PtVO4 in I41md was studied in r2SCAN+U, where its Λ50 (r2SCAN+U phonon BTE, 300 K) equals 97.4 nm and its relative weight of four-phonon processes in the scattering of heat-conducting phonons at 300 K (r2SCAN+U Boltzmann transport) equals 3.5 %.

Zn3Cr3O8 in R-3m was studied in r2SCAN+U, where its Λ50 (r2SCAN+U phonon BTE, 300 K) equals 115.0 nm, its relative weight of four-phonon processes in the scattering of heat-conducting phonons at 300 K (r2SCAN+U Boltzmann transport) equals 5.0 % and its ratio of polycrystalline (50 nm grains) to single-crystal lattice thermal conductivity at 300 K in r2SCAN+U equals 39.7 %.